Computed values

Bi4(TeO3)4ICl3 (P1), Sb on Te's site by r2SCAN+rVV10, against HSE06's band edges (remark: relaxed again to an a axis 6% shorter than its try's) => donor ionization energy ΔED from the conduction band edge 2.50 eV, dopant acceptor ionization energy EA − EV 1.25 eV, depth of the defect's deepest level from the nearer band edge 1.25 eV
RbCuHfS3 (Cmcm), interstitial H by r2SCAN, against HSE06's band edges => donor ionization energy ΔED from the conduction band edge 0.50 eV, acceptor ionization energy 1.16 eV, depth of the defect's deepest level from the nearer band edge 0.50 eV
InAl₂Sb₃ (P6₃mc, no. 186), interstitial H atom by r2SCAN+rVV10, against HSE06's band edges => donor ionization energy ΔED from the conduction band edge 1.14 eV, acceptor ionization energy 0.21 eV, depth of the defect's deepest level from the nearer band edge 0.21 eV, formation energy of H_i⁺ at the VBM 1.62 eV
RbSnBr3 (Pnma), interstitial H by r2SCAN, against HSE06's band edges => donor ionization energy ΔED from the conduction band edge 1.52 eV, acceptor ionization energy 0.07 eV, depth of the defect's deepest level from the nearer band edge 0.07 eV, formation energy of H_i⁺ at the VBM 1.60 eV
MoAs₂Te₂ (P3m1, no. 156), interstitial H atom by r2SCAN+rVV10, against HSE06's band edges => donor ionization energy ΔED from the conduction band edge 0.25 eV, acceptor ionization energy 0.73 eV, depth of the defect's deepest level from the nearer band edge 0.25 eV, formation energy of H_i⁺ at the VBM 0.82 eV
HfB2O5 (P21/c), interstitial Li by r2SCAN, against HSE06's band edges => donor ionization energy ΔED from the conduction band edge 0.93 eV, depth of the defect's deepest level from the nearer band edge 0.93 eV
Mg₃₁Zn₈RuO₄₀ (Cmmm, no. 65), interstitial H atom by r2SCAN, against HSE06's band edges => donor ionization energy ΔED from the conduction band edge 1.16 eV, depth of the defect's deepest level from the nearer band edge 1.16 eV, acceptor ionization energy 1.87 eV, formation energy of H_i⁺ at the VBM 1.75 eV
RbGaSe₂ (C2/c, no. 15), Se-site As by r2SCAN, against HSE06's band edges => donor ionization energy ΔED from the conduction band edge 2.47 eV, acceptor ionization energy 1.45 eV, depth of the defect's deepest level from the nearer band edge 1.39 eV, classical barrier for nonradiative carrier capture 0.47 eV
ordered ZnGe₀.₅Si₀.₅As₂ (I4̄, no. 82), interstitial H atom by r2SCAN+rVV10, against HSE06's band edges => donor ionization energy ΔED from the conduction band edge 0.76 eV, acceptor ionization energy 0.68 eV, depth of the defect's deepest level from the nearer band edge 0.68 eV, formation energy of H_i⁺ at the VBM 1.28 eV
Cu2BeSiTe4 (I-4), interstitial H by r2SCAN+rVV10, against HSE06's band edges => donor ionization energy ΔED from the conduction band edge 1.00 eV, acceptor ionization energy 0.35 eV, depth of the defect's deepest level from the nearer band edge 0.35 eV, formation energy of H_i⁺ at the VBM 1.58 eV
LiNiAlO₄ (P4₁22, no. 91), Ni-site Co by r2SCAN, against HSE06's band edges => donor ionization energy ΔED from the conduction band edge 2.39 eV, acceptor ionization energy 2.34 eV, depth of the defect's deepest level from the nearer band edge 0.94 eV, acceptor-related emission peak energy 1.94 eV, classical barrier for nonradiative carrier capture 2.34 eV
vacancy-ordered double perovskite Cs₂HfCl₆, Cl-site S by r2SCAN+rVV10, against HSE06's band edges => donor ionization energy ΔED from the conduction band edge 3.82 eV, acceptor ionization energy 2.65 eV, depth of the defect's deepest level from the nearer band edge 2.65 eV, acceptor-related emission peak energy 1.77 eV, classical barrier for nonradiative carrier capture 0.70 eV
ZnBe3Te4 (I-42m), interstitial H by r2SCAN+rVV10, against HSE06's band edges => donor ionization energy ΔED from the conduction band edge 1.94 eV, acceptor ionization energy 0.78 eV, depth of the defect's deepest level from the nearer band edge 0.78 eV, formation energy of H_i⁺ at the VBM 1.47 eV
ordered MgTe₀.₂₅Se₀.₇₅ (I4̄2m, no. 121), Mg-site Zn by r2SCAN+rVV10, against HSE06's band edges => donor ionization energy ΔED from the conduction band edge 3.02 eV, depth of the defect's deepest level from the nearer band edge 0.29 eV, defect luminescence band maximum 2.50 eV, classical barrier for nonradiative carrier capture 3.04 eV
ordered In₀.₂₅Ga₀.₂₅Al₀.₅Sb (I4̄2m, no. 121), interstitial H atom by r2SCAN, against HSE06's band edges => donor ionization energy ΔED from the conduction band edge 0.67 eV, acceptor ionization energy 0.53 eV, depth of the defect's deepest level from the nearer band edge 0.53 eV, formation energy of H_i⁺ at the VBM 1.38 eV
GaAs, interstitial H atom by r2SCAN, against HSE06's band edges => donor ionization energy ΔED from the conduction band edge 0.52 eV, acceptor ionization energy 0.83 eV, depth of the defect's deepest level from the nearer band edge 0.52 eV, formation energy of H_i⁺ at the VBM 1.49 eV
ZnBeTe₂ (Cmmm, no. 65), interstitial H atom by r2SCAN, against HSE06's band edges => donor ionization energy ΔED from the conduction band edge 1.43 eV, depth of the defect's deepest level from the nearer band edge 0.70 eV, acceptor ionization energy 0.70 eV, formation energy of H_i⁺ at the VBM 1.14 eV
Ti₃O₃N₂ (Amm2, no. 38), Ti-site Al by r2SCAN, against HSE06's band edges => donor ionization energy ΔED from the conduction band edge 1.55 eV, acceptor ionization energy 1.27 eV, depth of the defect's deepest level from the nearer band edge 1.27 eV
ZrOSe (P2₁3, no. 198), O-site N by r2SCAN+rVV10, against HSE06's band edges => donor ionization energy ΔED from the conduction band edge 2.51 eV, dopant acceptor ionization energy EA − EV 0.42 eV, depth of the defect's deepest level from the nearer band edge 0.42 eV
YAl₃C₃ (P6₃/mmc, no. 194), interstitial H atom by a hydrogen-like model (on r2SCAN's band mass) (remark: a hydrogen-like estimate) => donor ionization energy ΔED from the conduction band edge 0.00 eV, depth of the defect's deepest level from the nearer band edge 0.00 eV
Se4S (C2), interstitial H by r2SCAN+rVV10, against HSE06's band edges (remark: relaxed again to a volume 9% smaller than its try's) => donor ionization energy ΔED from the conduction band edge 1.36 eV, acceptor ionization energy 0.77 eV, depth of the defect's deepest level from the nearer band edge 0.77 eV, formation energy of H_i⁺ at the VBM 0.89 eV
Ca₁₂Ga₈Al₃Si₁₂AsN₃₆ (P1, no. 1), Si-site B by r2SCAN, against HSE06's band edges => donor ionization energy ΔED from the conduction band edge 1.81 eV, acceptor ionization energy 1.82 eV, depth of the defect's deepest level from the nearer band edge 1.81 eV
Ba3PtZrSe2S4 (Cc), K on Ba's site by r2SCAN, against HSE06's band edges => donor ionization energy ΔED from the conduction band edge 1.71 eV, depth of the defect's deepest level from the nearer band edge 0.51 eV, acceptor ionization energy 0.51 eV, classical barrier for nonradiative carrier capture 1.91 eV, acceptor-related emission peak energy 1.59 eV
spinel Zn₂SiO₄, interstitial Na atom by r2SCAN, against HSE06's band edges => donor ionization energy ΔED from the conduction band edge 1.90 eV, acceptor ionization energy 4.08 eV, depth of the defect's deepest level from the nearer band edge 1.90 eV
AlSiTe3 (R-3), interstitial H by r2SCAN+rVV10, against HSE06's band edges (remark: relaxed again to a volume 8% larger than its try's) => donor ionization energy ΔED from the conduction band edge 0.98 eV, acceptor ionization energy 0.82 eV, depth of the defect's deepest level from the nearer band edge 0.82 eV, formation energy of H_i⁺ at the VBM 0.84 eV
Al₄Sb₂Te₃ (Imm2, no. 44), interstitial H atom by r2SCAN+rVV10, against HSE06's band edges => donor ionization energy ΔED from the conduction band edge 0.92 eV, acceptor ionization energy 0.65 eV, depth of the defect's deepest level from the nearer band edge 0.65 eV, formation energy of H_i⁺ at the VBM 0.73 eV
ordered Ba₀.₅Sr₀.₅O (R3̄m, no. 166), O-site N by r2SCAN, against HSE06's band edges => donor ionization energy ΔED from the conduction band edge 2.67 eV, acceptor ionization energy 2.47 eV, depth of the deepest energy level introduced by nitrogen 1.53 eV
Sr₃SiO₅ (P4/ncc, no. 130), interstitial H atom by r2SCAN, against HSE06's band edges => donor ionization energy ΔED from the conduction band edge 1.76 eV, depth of the defect's deepest level from the nearer band edge 1.76 eV, acceptor ionization energy 3.80 eV, formation energy of H_i⁺ at the VBM relative to H₂ gas -1.79 eV
pyrochlore La₂Hf₂O₇, interstitial Cu atom by r2SCAN, against HSE06's band edges => donor ionization energy ΔED from the conduction band edge 1.42 eV, acceptor ionization energy 4.57 eV, depth of the defect's deepest level from the nearer band edge 1.80 eV
BaLaAlTiO₆ (P4mm, no. 99), interstitial Na atom by a hydrogen-like model (on r2SCAN's band mass) (remark: a hydrogen-like estimate) => donor ionization energy ΔED from the conduction band edge 0.00 eV, depth of the defect's deepest level from the nearer band edge 0.00 eV
CaYMgNbO₆ (P2₁, no. 4), interstitial Cl atom by r2SCAN, against HSE06's band edges => donor ionization energy ΔED from the conduction band edge 3.23 eV, acceptor ionization energy 2.52 eV, depth of the defect's deepest level from the nearer band edge 2.52 eV
ordered SiTe₁.₂₅Se₀.₇₅ (I4̄, no. 82), Te-site Sb by r2SCAN, against HSE06's band edges => donor ionization energy ΔED from the conduction band edge 1.75 eV, acceptor ionization energy 1.95 eV, depth of the defect's deepest level from the nearer band edge 0.75 eV, acceptor-related emission peak energy 1.71 eV, classical barrier for nonradiative carrier capture 2.96 eV